Relaxed structures from a DFT study of Mg on In's site at the P core of the 90° Shockley partial in InP (F-43m)

They can include metastable forms and reference structures, such as a clean host or a free molecule. Learned potentials proposed many of the starting structures, and made any amorphous part.

The defect in the dipole's cell (In287MgP288, charge -1), relaxed in r2SCAN:
576
Lattice="20.4103 -20.5032 0.021 22.9027 20.5032 -0.0398 0 0 16.707" pbc="T T T"
P 16.275 -14.101 0.014
In 18.693 -13.245 0.012
P 11.416 -10.664 0.022
P 18.672 -10.681 0.006
P 21.136 -7.265 0.002
P 28.299 -7.27 -0.001
In 8.95 -6.364 0.017
In 23.545 -6.401 -0.001
In 30.7 -6.437 0.021
P 30.773 -3.874 0.004
P 37.687 -3.922 0.007
P 8.851 -3.809 0.016
P 23.694 -3.839 -0.006
In 3.962 -2.977 0.008
In 18.93 -2.986 -0.004
In 1.104 0.427 0.005
In 8.184 0.406 0.035
P 36.871 2.927 0.003
P 22.074 2.99 -0.012
In 39.285 3.835 -0.014
In 17.378 3.901 -0.007
In 24.492 3.865 -0.014
P 17.443 6.444 0.003
P 24.601 6.42 -0.007
P 31.885 6.359 0.039
In 19.833 7.285 -0.006
In 27.023 7.266 0
In 34.31 7.254 -0.003
P 12.648 9.79 -0.016
P 19.841 9.835 0.003
P 27.054 9.827 -0.005
In 15.042 10.63 0.03
In 22.237 10.695 -0.01
In 29.474 10.685 0.009
P 29.44 13.248 -0.013
P 22.182 13.25 -0.016
In 17.39 14.038 -0.001
In 24.585 14.107 -0.02
In 19.633 17.501 -0.024
P 3.532 -0.44 0.067
In 31.878 3.776 0.119
P 15.006 13.176 0.085
In 14.546 0.594 0.195
In 33.174 -3.092 0.276
P 33.896 -0.631 0.863
In 12.056 0.596 1.462
P 35.93 -0.592 1.756
P 12.754 -3.717 1.928
In 12.673 -6.296 2.031
P 30.044 -0.499 2.005
In 25.391 0.445 1.989
P 11.426 3.039 2.012
In 6.752 3.895 2.032
In 13.788 3.942 2.046
In 9.064 7.28 2.028
P 22.843 20.057 2.044
P 17.612 -17.518 2.107
In 20.015 -16.658 2.101
P 19.908 -14.099 2.096
P 27.081 -14.061 2.066
In 15.028 -13.269 2.106
In 22.312 -13.246 2.092
P 15.036 -10.685 2.095
P 22.283 -10.687 2.088
P 29.449 -10.681 2.075
In 31.859 -9.898 2.086
In 10.216 -9.761 2.118
In 17.462 -9.826 2.097
In 24.682 -9.825 2.088
P 31.847 -7.361 2.09
P 17.517 -7.257 2.1
P 24.719 -7.268 2.085
P 10.231 -7.173 2.103
In 19.943 -6.406 2.092
In 27.119 -6.424 2.083
P 27.226 -3.866 2.073
P 5.222 -3.815 2.108
P 20.1 -3.844 2.096
In 36.508 -3.083 2.103
In 22.524 -2.968 2.078
In 29.623 -3.039 2.091
In 7.644 -2.913 2.142
In 15.28 -2.927 2.058
P 15.908 -0.441 2.116
P 22.949 -0.427 2.056
In 4.78 0.43 2.133
In 18.28 0.425 2.106
In 40.835 0.425 2.087
P 4.389 2.977 2.072
P 18.509 2.982 2.081
P 25.712 2.993 2.061
In 35.576 3.719 2.121
In 28.17 3.823 2.072
In 20.901 3.855 2.081
P 35.505 6.324 2.068
P 21.006 6.412 2.084
P 28.247 6.392 2.081
P 13.841 6.476 2.08
In 30.684 7.236 2.135
In 16.246 7.266 2.092
In 23.407 7.281 2.083
P 16.245 9.81 2.114
P 23.437 9.84 2.082
P 30.707 9.82 2.097
In 18.634 10.67 2.093
In 25.848 10.7 2.082
P 18.581 13.22 2.097
P 25.811 13.26 2.073
In 20.968 14.09 2.075
In 28.227 14.129 2.078
P 20.837 16.639 2.06
In 23.22 17.513 2.05
In 34.227 -6.529 2.22
P 7.236 -0.375 2.253
P 33.045 2.884 2.251
P 34.168 -3.995 2.398
In 32.357 0.415 2.632
P 12.32 -0.418 3.854
In 28.833 0.43 4.038
Mg 37.076 0.416 3.959
In 11.644 -2.883 4.088
P 26.447 -0.44 4.129
P 39.541 -0.448 4.075
P 14.924 2.973 4.119
P 7.875 3.106 4.142
In 39.233 3.823 4.138
In 10.266 3.939 4.111
P 10.257 6.481 4.118
P 24.435 16.649 4.144
In 19.649 17.559 4.136
P 21.223 -17.523 4.184
In 23.62 -16.664 4.185
P 16.276 -14.107 4.183
P 23.504 -14.108 4.18
In 18.69 -13.252 4.181
In 25.898 -13.253 4.172
P 11.42 -10.676 4.197
P 18.676 -10.688 4.179
P 25.853 -10.7 4.174
In 28.25 -9.873 4.168
In 13.834 -9.767 4.174
In 21.088 -9.833 4.177
P 21.14 -7.273 4.175
P 28.25 -7.331 4.172
P 13.861 -7.181 4.152
In 30.663 -6.591 4.184
In 16.311 -6.365 4.183
In 23.544 -6.404 4.171
In 9.03 -6.234 4.195
P 30.645 -4.069 4.162
P 37.703 -3.878 4.202
P 16.432 -3.801 4.19
P 23.687 -3.847 4.165
P 9.066 -3.628 4.2
In 3.934 -2.989 4.186
In 18.9 -2.965 4.177
In 26.093 -2.986 4.16
P 3.538 -0.447 4.176
P 19.364 -0.434 4.233
In 1.128 0.426 4.155
In 14.716 0.4 4.192
In 21.794 0.437 4.175
P 29.362 2.948 4.183
P 36.833 2.927 4.169
P 22.09 2.988 4.163
In 17.312 3.832 4.161
In 24.508 3.857 4.153
P 31.884 6.346 4.244
P 17.409 6.39 4.178
P 24.618 6.42 4.164
In 34.316 7.237 4.167
In 12.654 7.29 4.167
In 19.803 7.253 4.171
In 27.039 7.281 4.166
P 12.643 9.829 4.173
P 19.827 9.808 4.175
P 27.081 9.85 4.165
In 15.051 10.622 4.209
In 22.223 10.68 4.17
In 29.504 10.733 4.176
P 22.173 13.234 4.163
P 29.509 13.315 4.16
In 17.389 14.078 4.185
In 24.573 14.096 4.158
In 31.867 3.76 4.339
P 15.028 13.159 4.26
In 8.358 0.587 4.382
In 32.933 -3.118 4.479
P 32.261 -0.629 5.12
In 10.844 0.589 5.651
P 30.182 -0.632 5.943
P 36.154 -0.465 6.101
In 40.81 0.414 6.12
In 29.59 -3.124 6.235
In 25.361 0.46 6.245
P 11.432 3.038 6.175
In 20.891 3.841 6.247
In 35.656 3.848 6.249
In 13.822 3.858 6.221
In 28.134 3.855 6.243
P 13.836 6.414 6.237
In 9.065 7.276 6.22
P 25.802 13.243 6.244
In 20.969 14.098 6.249
In 28.216 14.106 6.242
P 20.833 16.649 6.226
In 23.217 17.525 6.231
P 22.854 20.073 6.205
P 17.592 -17.526 6.257
In 20.002 -16.67 6.267
P 19.9 -14.107 6.271
P 27.081 -14.066 6.274
In 22.306 -13.255 6.269
In 15.068 -13.225 6.267
P 15.052 -10.654 6.259
P 22.276 -10.694 6.268
P 29.45 -10.68 6.259
In 31.855 -9.874 6.286
In 10.219 -9.764 6.283
In 17.478 -9.816 6.264
In 24.674 -9.831 6.259
P 17.53 -7.255 6.257
P 24.708 -7.276 6.262
P 31.848 -7.335 6.296
P 10.231 -7.176 6.28
In 19.953 -6.405 6.261
In 27.11 -6.45 6.263
In 12.671 -6.298 6.265
P 27.194 -3.896 6.259
P 5.201 -3.844 6.265
P 20.106 -3.849 6.254
P 12.742 -3.714 6.27
In 22.529 -2.977 6.256
In 36.503 -2.989 6.276
In 7.611 -2.92 6.266
In 15.248 -2.912 6.3
P 6.99 -0.432 6.316
P 22.955 -0.438 6.261
In 4.62 0.423 6.3
In 18.122 0.432 6.307
P 4.38 2.982 6.259
P 18.486 2.977 6.254
P 25.692 3.005 6.252
In 6.753 3.886 6.258
P 21.001 6.402 6.256
P 28.236 6.416 6.262
P 35.552 6.413 6.264
In 16.23 7.248 6.268
In 23.405 7.268 6.25
In 30.671 7.264 6.306
P 16.242 9.796 6.294
P 23.434 9.827 6.255
P 30.703 9.84 6.271
In 18.632 10.657 6.262
In 25.845 10.684 6.252
P 18.588 13.206 6.259
In 34.239 -6.517 6.362
P 15.661 -0.375 6.416
P 33.231 2.931 6.434
P 34.198 -3.978 6.477
In 33.891 0.448 6.807
P 10.574 -0.434 8.029
In 37.348 0.389 8.147
In 29.137 0.436 8.183
In 25.892 -13.203 8.346
P 25.873 -10.653 8.349
In 28.277 -9.82 8.344
P 13.894 -7.228 8.329
P 37.687 -3.924 8.343
P 16.485 -3.842 8.345
P 23.696 -3.838 8.347
In 18.93 -2.986 8.349
In 26.104 -2.96 8.339
In 11.27 -2.902 8.261
P 19.366 -0.452 8.344
P 26.646 -0.432 8.257
P 39.748 -0.449 8.278
In 21.769 0.442 8.328
P 36.87 2.933 8.342
P 7.932 2.982 8.323
P 22.073 2.99 8.341
P 29.396 2.978 8.309
P 15.003 3.106 8.334
In 39.285 3.838 8.319
In 10.292 3.893 8.274
In 17.378 3.901 8.347
In 24.491 3.866 8.338
P 10.254 6.441 8.3
P 24.601 6.421 8.346
In 12.656 7.249 8.324
In 19.833 7.286 8.346
In 34.308 7.256 8.35
P 12.649 9.791 8.337
P 27.054 9.828 8.348
In 22.237 10.695 8.344
P 29.44 13.248 8.34
P 22.182 13.25 8.339
In 17.391 14.037 8.344
In 24.585 14.106 8.333
P 24.455 16.661 8.318
In 19.634 17.501 8.318
P 21.214 -17.521 8.358
In 23.609 -16.66 8.363
P 16.276 -14.098 8.361
P 23.509 -14.099 8.358
In 18.694 -13.244 8.36
P 11.415 -10.662 8.38
P 18.673 -10.679 8.358
In 13.843 -9.799 8.354
In 21.087 -9.826 8.355
P 21.137 -7.264 8.355
P 28.305 -7.265 8.352
In 8.95 -6.364 8.371
In 16.334 -6.396 8.35
In 23.546 -6.4 8.352
In 30.706 -6.429 8.372
P 30.787 -3.864 8.359
P 8.851 -3.809 8.37
In 3.962 -2.978 8.362
P 3.534 -0.44 8.425
In 1.107 0.426 8.36
In 8.183 0.407 8.389
P 17.443 6.444 8.355
P 31.885 6.359 8.393
In 27.023 7.267 8.352
P 19.84 9.836 8.353
In 15.042 10.63 8.381
In 29.474 10.685 8.361
P 15.006 13.176 8.435
In 14.546 0.594 8.548
In 31.88 3.775 8.457
In 33.193 -3.079 8.633
P 33.935 -0.612 9.26
In 12.056 0.595 9.815
P 36.006 -0.627 10.101
P 12.754 -3.717 10.282
In 25.391 0.446 10.34
P 17.62 -17.508 10.445
In 20.029 -16.652 10.449
P 19.909 -14.096 10.447
P 27.081 -14.06 10.42
In 22.315 -13.244 10.445
P 15.035 -10.688 10.448
P 22.284 -10.686 10.441
P 29.448 -10.681 10.428
In 31.859 -9.9 10.439
In 17.462 -9.827 10.448
In 24.683 -9.823 10.441
P 31.846 -7.362 10.443
P 24.721 -7.267 10.438
In 19.943 -6.406 10.445
In 27.121 -6.423 10.436
In 12.673 -6.296 10.385
P 27.228 -3.864 10.426
P 20.099 -3.845 10.449
In 22.524 -2.968 10.431
In 29.626 -3.038 10.442
In 15.28 -2.928 10.412
P 30.05 -0.497 10.354
P 22.949 -0.427 10.409
In 40.84 0.445 10.391
P 4.39 2.977 10.425
P 11.426 3.039 10.365
P 18.508 2.983 10.435
P 25.711 2.993 10.414
In 35.552 3.717 10.426
In 28.169 3.824 10.423
In 6.753 3.895 10.385
In 13.788 3.942 10.399
In 20.9 3.856 10.435
P 35.506 6.319 10.425
P 21.006 6.413 10.437
P 28.245 6.392 10.435
P 13.841 6.475 10.433
In 9.064 7.28 10.381
In 16.246 7.264 10.444
In 23.407 7.281 10.437
P 23.437 9.84 10.436
In 18.635 10.667 10.444
In 25.848 10.699 10.435
P 18.583 13.217 10.444
P 25.811 13.26 10.426
In 20.968 14.09 10.429
In 28.227 14.129 10.432
P 20.833 16.644 10.411
In 23.22 17.512 10.404
P 22.839 20.058 10.404
In 15.03 -13.271 10.45
In 10.215 -9.759 10.472
P 17.517 -7.259 10.453
P 10.231 -7.172 10.458
P 5.222 -3.815 10.463
In 36.519 -3.137 10.452
In 7.645 -2.913 10.496
P 15.908 -0.441 10.469
In 4.782 0.431 10.488
In 18.28 0.426 10.459
In 30.68 7.239 10.484
P 16.246 9.808 10.465
P 30.706 9.822 10.45
In 34.228 -6.539 10.57
P 7.237 -0.374 10.608
P 33.035 2.885 10.604
P 34.169 -4.003 10.754
In 32.357 0.413 10.999
P 12.321 -0.418 12.207
In 37.079 0.425 12.343
In 11.644 -2.883 12.442
P 39.562 -0.436 12.415
In 28.832 0.429 12.386
P 21.225 -17.519 12.538
In 23.624 -16.663 12.539
P 16.273 -14.107 12.536
P 23.504 -14.107 12.534
In 18.693 -13.252 12.534
In 25.898 -13.253 12.526
P 18.675 -10.689 12.532
P 25.852 -10.7 12.527
In 28.249 -9.874 12.521
In 13.834 -9.77 12.527
In 21.088 -9.834 12.53
P 21.139 -7.274 12.528
P 28.248 -7.332 12.526
P 13.861 -7.183 12.506
In 30.661 -6.594 12.537
In 16.311 -6.366 12.537
In 23.543 -6.405 12.524
In 9.03 -6.233 12.549
P 30.641 -4.071 12.515
P 16.432 -3.802 12.543
P 23.686 -3.848 12.518
In 3.935 -2.989 12.54
In 18.899 -2.966 12.53
In 26.091 -2.986 12.511
P 3.535 -0.446 12.531
P 26.446 -0.439 12.48
In 1.127 0.432 12.51
In 14.717 0.4 12.546
In 21.794 0.437 12.528
P 29.359 2.948 12.535
P 14.924 2.973 12.472
P 22.089 2.988 12.517
P 36.846 2.971 12.505
P 7.875 3.106 12.496
In 17.312 3.832 12.515
In 39.286 3.833 12.488
In 10.266 3.938 12.464
In 24.508 3.857 12.506
P 17.409 6.39 12.532
P 24.618 6.419 12.517
P 10.256 6.481 12.472
In 34.313 7.235 12.52
In 12.654 7.288 12.52
In 19.804 7.253 12.525
In 27.038 7.281 12.519
P 12.641 9.827 12.525
P 19.827 9.808 12.529
P 27.081 9.85 12.519
In 22.222 10.68 12.524
In 29.503 10.734 12.529
P 22.172 13.236 12.517
P 29.509 13.315 12.514
In 17.394 14.047 12.54
In 24.574 14.095 12.512
P 24.435 16.65 12.498
In 19.635 17.528 12.489
P 11.42 -10.679 12.55
P 37.7 -3.903 12.559
P 9.066 -3.628 12.554
P 19.364 -0.434 12.587
P 31.88 6.353 12.597
In 15.051 10.614 12.562
P 15.027 13.151 12.613
In 8.36 0.588 12.736
In 31.857 3.772 12.687
In 32.931 -3.128 12.833
P 32.248 -0.639 13.467
In 10.845 0.589 14.005
P 30.172 -0.635 14.297
P 36.121 -0.501 14.487
In 40.804 0.429 14.517
P 11.432 3.038 14.528
P 17.596 -17.519 14.622
In 20.013 -16.666 14.625
P 19.898 -14.106 14.626
P 27.08 -14.067 14.628
In 22.306 -13.255 14.623
In 15.071 -13.229 14.629
P 15.051 -10.659 14.612
P 22.275 -10.695 14.621
P 29.449 -10.682 14.612
In 31.853 -9.879 14.64
In 10.218 -9.764 14.636
In 17.477 -9.818 14.619
In 24.673 -9.833 14.613
P 17.529 -7.257 14.61
P 24.705 -7.278 14.615
P 31.843 -7.34 14.65
P 10.231 -7.176 14.633
In 27.107 -6.452 14.616
In 19.953 -6.406 14.615
In 12.672 -6.299 14.618
P 27.188 -3.899 14.611
P 5.202 -3.844 14.618
P 20.106 -3.85 14.608
P 12.742 -3.714 14.623
In 29.583 -3.13 14.588
In 22.529 -2.977 14.609
In 36.506 -3.045 14.634
In 7.612 -2.919 14.619
P 22.955 -0.439 14.614
In 25.361 0.46 14.597
P 4.379 2.983 14.614
P 18.486 2.977 14.608
P 25.692 3.004 14.606
In 20.891 3.841 14.601
In 35.643 3.838 14.644
In 6.753 3.886 14.612
In 13.822 3.858 14.575
In 28.134 3.854 14.598
P 13.836 6.414 14.591
P 21.001 6.402 14.611
P 28.234 6.415 14.616
P 35.555 6.402 14.611
In 16.23 7.247 14.622
In 9.065 7.274 14.573
In 23.405 7.267 14.604
P 16.242 9.795 14.649
P 23.434 9.827 14.608
P 30.702 9.841 14.625
In 18.634 10.653 14.619
In 25.845 10.683 14.606
P 18.59 13.203 14.621
P 25.802 13.242 14.598
In 20.969 14.098 14.603
In 28.216 14.106 14.595
P 20.829 16.656 14.583
In 23.217 17.524 14.584
P 22.842 20.073 14.552
In 34.237 -6.531 14.717
In 15.249 -2.912 14.654
P 6.992 -0.432 14.669
In 4.622 0.424 14.653
In 18.122 0.431 14.66
In 30.667 7.266 14.662
P 34.189 -3.991 14.831
P 15.661 -0.375 14.77
P 33.218 2.938 14.782
In 33.835 0.455 15.161
P 10.574 -0.434 16.382
In 29.131 0.434 16.543
In 11.27 -2.902 16.614
P 26.642 -0.434 16.611
In 37.331 0.376 16.554
In 10.292 3.893 16.628
P 21.212 -17.521 16.717
In 23.608 -16.661 16.718
P 23.508 -14.1 16.712
In 25.89 -13.205 16.7
P 25.87 -10.655 16.703
In 13.843 -9.8 16.708
In 21.086 -9.827 16.71
In 28.275 -9.824 16.698
P 13.894 -7.229 16.682
In 16.334 -6.396 16.704
P 16.485 -3.842 16.699
In 26.102 -2.961 16.694
P 19.366 -0.452 16.697
P 39.737 -0.449 16.653
In 21.769 0.441 16.681
P 7.932 2.982 16.677
P 29.396 2.976 16.663
P 15.003 3.107 16.687
P 10.254 6.441 16.654
In 12.656 7.249 16.678
P 24.455 16.661 16.67
